* Gd$_{3}$Pt$_{2}$AuIn$_{3}$ (P$\bar{6}$2m), at the lattice parameters of La$_{3}$Pt$_{2}$AuIn$_{3}$: DFT-PBEsol K$_{0}$ 68 GPa
* ZnCoTe$_{2}$ (P$\bar{4}$m2): rVV10 net spin moment 0.00 Bohr magnetons per atom
* Mn$_{3}$Pt (Pm$\bar{3}$m), magnetic configuration: parallel: DFT-r2SCAN (remark: doubtful) net spin moment 3.07 Bohr magnetons per atom
* beryllium carbide (Fm$\bar{3}$m): sX-LDA theoretical bandgap 1.56 eV
* NbCu$_{7}$ (Fm$\bar{3}$m), under biaxial strain of +1.6% in the (001) plane: DFT-PBEsol theoretical bandgap 0.00 eV
* Ba$_{6}$Re$_{2}$N$_{6}$O (R$\bar{3}$), under biaxial strain of -1.6% in the (0001) plane: DFT-r2SCAN net spin moment 0.05 Bohr magnetons per atom
* Ca$_{2}$OsBiO$_{6}$ (R$\bar{3}$), under biaxial strain of -3% in the (0001) plane: HSE12 theoretical bandgap 2.02 eV
* FePd$_{2}$Ni (P2/m): PET-OMat-S (machine-learned potential) VRH shear modulus G 90.66 GPa, modulus of elasticity (Hill average) 217.7 GPa, isotropic Poisson ratio (VRH) 0.200, speed of sound (longitudinal, polycrystalline) 4.809 km s⁻¹, shear sound speed (polycrystalline) 2.944 km s⁻¹, Θ$_{D}$ (elastic) 411.6 K